Simulation summary

Compound; Space group; System; Theory; Remark; Result
Mg14MoGa; Amm2, orthorhombic; -; LDA; -; density of states N(E) averaged over approximately EF ± 0.4 eV 0.501 states/eV per atom
Al6P2AsSb3; Pmm2, orthorhombic; neutral aluminum vacancy defect (site 6 of 6), 48-atom cell, from the pure elements; GGA-PBEsol; -; energy of formation 3.02 eV
CdMg4ZnSe6; P3m1, trigonal; -; r2SCAN+D4; -; average electron effective mass 0.19 m_e
ordered W0.5Mo0.5S1.5Te0.5; P3m1, trigonal; neutral sulfur vacancy defect (site 1 of 3), 24-atom cell; r²SCAN; doubtful; "total spin magnetic moment of the cell 0.125 Bohr magnetons; maximum spin magnetic moment on a single atom 0.047 Bohr magnetons"
In2AlPAs2; P3m1, trigonal; -; MACE-MPA-0 (machine-learned potential); -; ΔEf -0.30 eV/atom
InGaSe2; Cm; sheet, 2 layers; LDA; -; calculated band gap Eg 0.94 eV
ordered Sc0.5In0.5N; R-3m, rhombohedral; zirconium at the indium position, 1 in 8; GGA-PBEsol; -; "calculated largest energy gap near the Fermi level 1.041 eV; calculated HOMO-LUMO energy gap ΔEHL 0.000 eV"
As4P; Cm; neutral As vacancy (site 3 of 8), 30-atom cell, P-rich; PET-OMat-S (machine-learned potential); doubtful: it includes the strain energy of another functional's geometry; energy of formation 0.88 eV